Calculated properties

Al3 Cu3 Ga2 (R3m)
functional: r²SCAN
magnetization M: 0.00 μ_B/atom

Sr(IO3)2 (Aea2)
functional: r2SCAN+rVV10
magnetization M: 0.00 μ_B/atom

Ga1 Ni2 Zr1 (P63/mmc)
functional: r²SCAN
magnetization M: 0.00 μ_B/atom

H1 In1 O5 Se1 (P-1)
functional: r²SCAN
magnetization M: 0.00 μ_B/atom

laurionite-type barium hydroxide iodide
functional: r2SCAN+rVV10
magnetization M: 0.00 μ_B/atom

Cu4 La1 Ni1 (P-6m2)
functional: r²SCAN
magnetization M: 0.00 μ_B/atom

Ca1 K1 P4 Ru4 (Cmmm)
functional: r²SCAN
magnetization M: 0.00 μ_B/atom

Ac1 Mo2 O8 Rb1 (C2/m)
functional: r²SCAN
magnetization M: 0.00 μ_B/atom

La2PdAu (Pmma)
functional: r²SCAN
magnetization M: 0.00 μ_B/atom

Al2 Cd1 S2 Se2 (C2)
functional: PBEsol
magnetization M: 0.00 μ_B/atom

Bi2 Mg1 O6 Zr1 (R3)
functional: r²SCAN
magnetization M: 0.00 μ_B/atom

Cu1 La3 O5 (Pm)
functional: r²SCAN
magnetization M: 0.00 μ_B/atom